[PBE] ZnZr2 (space group I4/mmm), (101) surface, 15.8 Å film: DOS within ~0.2 eV of EF = 1.089 states/eV per atom